Simulation summary

| Formula | System | Theory | Electron affinity [eV] |
|---|---|---|---|
| SnS2 | sheet | rev-vdW-DF2 | 6.09 |